DFT results

| formula | case | functional | remark | quadrupole coupling C_Q of ¹⁷O [MHz] |
|---|---|---|---|---|
| melt-quenched amorphous InGaZnO4 (quench rate 3 K/ps) | O atom (bonded to 2 In, 1 Ga and 1 Zn; 3.84 Å from the defect) at an O vacancy (charge +2; the missing O was bonded to 2 In and 2 Ga; nearest metals Ga at 2.0 Å, Ga at 2.3 Å, In at 2.5 Å, In at 2.5 Å and Ga at 3.0 Å) | HSE06 on r2SCAN geometries | such values missed their lab check; a learned potential made the glass | 2.60 |